Task: estimate the r2SCAN result for Pb2HfTiO6 (P4mm, #99).
Answer: hole eff. mass (directional harmonic avg.) 0.540 m_e

Q: What does r2SCAN give for TiSi2O6 (C222) (on the lattice of GeSi2O6)?
A: The computed Eg^dir is 5.044 eV.

Q: What does SevenNet-0 (machine-learned potential) give for AuCuSn8 (C222, #21) (-0.5% uniaxial strain along [010])?
A: The atomic volume is 25.4 Å³/atom.

Q: What does PBEsol give for copper cadmium tin sulfide (I-42m, #121) (on the lattice of Cu2ZnSnS4)?
A: The average nearest-neighbor distance ⟨dNN⟩ is 2.281 Å and the average distance from the Cd site to its 4 nearest neighbors is 2.471 Å.

Q: What does SevenNet-l3i5 (machine-learned potential) give for Ta3Mo3N4 (P4mm) (+6.75% shear strain between [110] and [001])?
A: The E(ε) − E(0) is 15.02 meV atom⁻¹ and the shear stress is 6.485 GPa.

Q: What does SevenNet-l3i5+D3(BJ) (machine-learned potential) give for Ge5HfN8 (I-4, #82)?
A: The formation energy per atom is -0.34 eV per atom.

Task: estimate the PBE+D3(BJ) result for ScTaP2Cl2 (P2/m).
Answer: formation energy per atom -0.78 eV per atom

Task: estimate the PBE result for TiTa (Cmmm, #65).
Answer: frequency of the lowest Γ-point optical mode (negative values denote imaginary frequencies) -38.63 cm^-1

Task: estimate the PBEsol result for Co2Pd (Immm, #71) (+3% biaxial strain in the (001) plane).
Answer: atomic volume 12.3 Å³/atom

Task: estimate the HSE06@PBE result for strontium aluminum tantalate (P4/mmm, #123) (-0.5% uniaxial strain along [100]).
Answer: computed Eg^dir 3.589 eV

Task: estimate the PET-OMat-S (machine-learned potential) result for SrMgSeTe (R3m, #160).
Answer: incompressibility 42 GPa

Q: What does LDA give for MoReS2Se2 (P3m1)?
A: The density of states N(E) averaged over approximately EF ± 0.2 eV is 0.449 states/eV per atom.